Q: What does r2SCAN give for NiPdCu6Be [I4mm]?
A: The total magnetic moment per atom is 0.00 Bohr magnetons per atom.

Task: estimate the r2SCAN+rVV10 result for TlP [P2_12_12_1].
Answer: ρ_calc 7.41 g/cm^3 and cohesive energy of the solid 2.90 eV/atom

Q: What does r2SCAN+rVV10 give for AlIn7As8 [F-43m]?
A: The theoretical bandgap energy is 0.41 eV.

Task: estimate the r2SCAN result for Al2ZnAs2Te [Pmn2_1].
Answer: total magnetic moment per atom 0.00 Bohr magnetons per atom

Q: What does r2SCAN give for Ga2Zn2Ba [I4/mmm] (spin polarisation off)?
A: The ρ_calc is 6.19 g/cm^3, the cohesive energy of the solid is 2.52 eV/atom and the electronic density of states at the Fermi level N(EF) is 0.389 per eV per atom.

Task: estimate the Boltzmann equation in r2SCAN+U result for Cu3MoO6 [Pa-3] (temperature: 300) (remark: without scattering by spins).
Answer: orientation-averaged phonon thermal conductivity at T = 300 K from r²SCAN+U Boltzmann transport calculations 1.56 W/m-K, lowest directional κL at 300 K (r2SCAN+U, phonon BTE) 1.56 W/m-K and lattice thermal conductivity anisotropy κ_max/κ_min at 300 K (r2SCAN+U, BTE) 1.00

Task: estimate the r2SCAN result for Rh2Al4O9 [P6_322].
Answer: r2SCAN phonon thermal conductivity in the a direction at 300 K from Boltzmann transport theory 33.40 W/m-K, κ_lat,b (300 K, BTE, r2SCAN) 33.40 W/m-K, c-axis lattice thermal conductivity at 300 K from the Boltzmann transport equation with r2SCAN 23.44 W/m-K, phonon mean-free-path at a normalised accumulated thermal conductivity of 0.5 at 300 K (Peierls–Boltzmann equation, r²SCAN) 100.7 nm, average lattice thermal conductivity κL at 300 K without isotope scattering (Boltzmann transport equation, r2SCAN) 30.20 W/m-K and r2SCAN BTE 4ph share of heat-carrying phonon scattering at T = 300 K 1.8 %

Task: estimate the the bands' velocities (r2SCAN, with PBEsol's spin-orbit correction) result for BeHf2Si [Amm2] (spin-orbit: if heavy).
Answer: ħω_p (r2SCAN, incl. any SOC correction) 4.31 eV

Q: What does r2SCANh give for MgGaCN3 [P3m1]?
A: The static dielectric constant is 7.9.

Task: estimate the r2SCAN result for IrCoFe2 [Fm-3m].
Answer: maximum local moment m_max 3.27 μB, magnetization 2.12 T, abs(P(EF)) 59 % and energy by which FM order is favored over the best competing order 182 meV per magnetic atom

Task: estimate the r2SCAN result for AlCo2Si2 [P-4c2].
Answer: total magnetic moment per atom 0.19 Bohr magnetons per atom

Task: estimate the PBE0 result for SrAl4SnTe8 [C2].
Answer: total magnetic moment per atom 0.00 Bohr magnetons per atom

Q: What does r2SCAN give for Al5Zn [P6_3/mmc]?
A: The bulk modulus B0 is 92 GPa.

Task: estimate the r2SCAN result for Cs3RbHf2O6 [Ama2].
Answer: G 21 GPa and Young's modulus (Y) 55 GPa

Q: What does r2SCAN give for IrHo2(001) surface [Pnma]?
A: The specific surface energy is 0.96 J/m².

Q: What does HSE06 give for Te3O8 [C2]?
A: The theoretical minimum direct energy gap is 2.69 eV, the ρ_calc is 5.69 g/cm^3 and the signed distance to the hull of all other phases (positive above) is 10 meV/atom.